First-principles data

c-silicon, carbon-antimony pair (C_Si–Sb_Si), charge 0, spin 1/2, about C3v symmetry, nucleus: Si with 4 Si at 2.36 Å, 8.08 Å from the atom with the most spin, mean of 3 alike | PBEsol on HSE06 geometries | integrated spin magnetization in the atom's Voronoi volume 0.014 electrons
gaseous TiFCl2⁺, singlet, cation of: dichlorofluorotitanium | ωB97X-D3(BJ) | ZPE 0.151 eV
amorphous SiO2 with 4.1 OH/nm², reaction O-H* + MoO2Br2 → O-MoO2Br* + HBr at a full inhibitor layer of (dimethylamino)trimethylsilane (bound by SiMe3(NMe2) + H* → SiC3H9* + C2H7N; 2.8 per nm²), 1.45 nm² surface unit cell | rev-vdW-DF2//r²SCAN+rVV10 (remark: not checked against measurements; one patch of a glass that a learned potential made; the slab has a lower form) | transition-state energy referenced to the reactants at infinite separation 1.14 eV | activation energy from the adsorbed state 1.51 eV | transition-state energy difference between the inhibited and uninhibited surfaces (inhibited − uninhibited, each at its best site) 0.99 eV | reaction energy with the products still adsorbed, referenced to the separated reactants 0.37 eV | ΔE, separated reactants → separated products 0.62 eV
Σ3 (112)[1-10] symmetric tilt grain boundary (coherent twin) in bcc Ta | r²SCAN + Landauer transport (remark: this method missed its lab check) | areal resistance 0.356 fΩ m² | R̄ 38.2 % | Landauer conductance divided by cross-sectional area 1.071 ×10¹⁵ S/m²
isolated neutral F–Os diatomic system, lowest-energy state found, zero impact parameter, as a function of c.m. collision energy | scalar-relativistic r²SCAN (remark: not checked against measurements) | closest-approach distance at 300 eV 0.699 Å | closest-approach distance at 1000 eV 0.500 Å | closest-approach distance at 3000 eV 0.3414 Å
the gas-phase protolysis NiCp2 + HI → NiCpI + CpH | PBE0-D3(BJ)//ωB97X-D3(BJ) (remark: the same calculation in ωB97M-V missed its lab check on activation energies) | enthalpy barrier at 298 K with respect to the free reactants on the triplet potential energy surface 50.5 kJ/mol
amorphous Si3N4 surface with 4.3 NH2 nm⁻² and 4.3 NH nm⁻², reaction N-H* + Hf(NO3)4 → N-Hf(NO3)3* + HNO3 at a full inhibitor layer of acetic acid (bound by AcOH + NH2* → C2H3O2* + NH3; 4.3 per nm²), supercell area 1.16 nm², p_gas = 10 Pa | transition-state theory on r²SCAN+rVV10 (remark: not checked against measurements; from a constrained structure, not a true saddle; its edge-sharing tetrahedra may be unusually reactive; one patch of a glass that a learned potential made; the slab has a lower form; with estimated vibrations) | log10 of the site-normalized net reaction rate in s⁻¹ at 150 °C, with competing channels neglected -8.4 | log10 of the site-normalized net reaction rate in s⁻¹ at 250 °C, with competing channels neglected -7.5 | log10 of the site-normalized net reaction rate in s⁻¹ at 350 °C, with competing channels neglected -6.8
gaseous Mo(OEt)4 | ωB97M-V//PBE0-D3(BJ) | triplet → BS singlet spin-state energy ΔE 20.6 kJ/mol
cubic Sc2O3 (Ia-3), vacancy of O next to a vacancy of O, in its lowest form at each charge | DD-r²SCAN (remark: the supercell may bias an open shell's anisotropy; not checked against measurements) | lowest principal elastic dipole moment at charge -1 and EF = Ev (positive sign: defect expands the lattice) -0.4 eV | middle principal elastic dipole moment at charge -1, Fermi level at VBM (sign convention: positive expands the crystal) 1.5 eV | most positive principal value of the elastic dipole tensor for charge state -1, Fermi level pinned at the VBM (positive for an expansive defect) 4.3 eV
amorphous In-Ga-Zn-O (In:Ga:Zn = 5:1:6), 11 O atoms (those within 4 Å of the defect) at interstitial H (charge -1; as H on metal; nearest metals Zn at 1.7 Å, Zn at 1.8 Å, Zn at 2.7 Å, Zn at 3.1 Å and Zn at 3.2 Å) | r2SCAN (remark: not checked against measurements; a learned potential made the glass; usually not the lowest form at this charge; without the cell's charged background, about 0.2 eV higher per unit of positive charge) | mean initial-state ΔEB(O 1s) relative to the same atoms with no defect -0.09 eV
As DB with one Al, one Ga and one In back bond near the Al2O3/As-terminated In0.5Ga0.5As(001) interface, 1.1 Å into the In0.5Ga0.5As from interface 1, the upper As-terminated (001) face of In0.5Ga0.5As against Al2O3, total charge 0, reaction: among the atoms of As• + HF, a step that breaks F-H and forms As-H | LC-ωPBE (remark: one path at one site in one model; a more direct path may be much lower; not checked against measurements) | energy at the top of the minimum-energy path relative to the unreacted neutral dangling bond and isolated HF 0.10 eV
In2O3 in the amorphous phase, In atom (bonded to 5 O at 2.10 to 2.20 Å), melt-quench model no. 4, without defects | HSE06 on r²SCAN geometries (remark: such values missed their lab check, which had only other elements; a learned potential made the glass) | C_Q(¹¹⁵In) -159 MHz
the reaction HCN* → CN* + H* on Si/Ti-terminated Ti5Si3(0001) | harmonic transition-state theory on optB88-vdW//rev-vdW-DF2 (remark: the same calculation in rev-vdW-DF2 missed its lab check on barriers; its magnetic state may differ from rev-vdW-DF2's; the program warned about an electronic state) | log10 of the forward rate constant in s⁻¹ at 200 °C -4.5 | log10 of the forward rate constant in s⁻¹ at 300 °C -1.4 | log10 of the forward rate constant in s⁻¹ at 400 °C 0.9 | log10 of the probability of reaction per surface impingement from the gas at 300 °C 0.0
O interstitial in 1:2:1 (In:Ga:Zn) amorphous In-Ga-Zn oxide, site hosting a peroxo group at net defect charge 0, with Ga–O (1.97 Å) and Zn–O (2.06 Å) bonds to one atom and two In–O bonds (2.15, 2.16 Å) to the other | HISS (remark: a learned potential made the glass; not checked against measurements, and a related check on crystals missed; a single hole may be bound too weakly; one site in one model) | (0/−1) defect level below the bottom of the conduction band 0.42 eV | (−1/−2) defect level below the bottom of the conduction band 1.97 eV | acceptor ionization energy (0/−1) 3.29 eV | (−1/−2) defect level above the top of the valence band 1.75 eV
one added water molecule (whole or as two hydroxyls) in amorphous Ga-Zn oxide (Ga:Zn = 1:5) | DD-PBE0 (remark: a learned potential made the glass; not checked against measurements, and a related check on crystals missed) | standard deviation over sites beside voids of the energy as two hydroxyls less that as the whole molecule 0.53 eV
RuCl2(CO)2(ads) → RuCl2(CO)(ads) + CO(ads) on Cl-covered Ru(0001), initial Cl coverage 5.9 atoms nm⁻², 1.02 nm² surface supercell | harmonic transition-state theory on RPBE//rev-vdW-DF2 (remark: the barrier may be too high, as the path starts above the reactants' lowest state; the saddle has no imaginary mode on a rigid slab; the barrier may be too low, as DFT didn't follow the whole path; an earlier saddle may be higher) | log10 of the forward rate constant in s⁻¹ at 200 °C -2.3 | log10 of the forward rate constant in s⁻¹ at 300 °C 0.3 | log10 of the forward rate constant in s⁻¹ at 400 °C 2.1